Computed values

## rhombohedral FeCoNi3 (No. 160)
r2SCAN results
cell volume per atom: 11 Å3/atom